Simulation summary

compound	space group	functional	remark	energy relative to the P4/nmm ordering [meV per atom]
ordered Sn₀.₅Ge₀.₅O	I4mm, no. 107	SCAN	doubtful: it includes the strain energy of another functional's geometry	-3.304
ordered AgI₀.₅Br₀.₅	Imm2, no. 44	PET-OMAD-S (machine-learned potential)	-	-0.274